Calculated properties

CsF6I in R-3, -2% biaxial strain parallel to (10-10) by GW (G0W0 from HSE06) → theoretical smallest direct gap 7.334 eV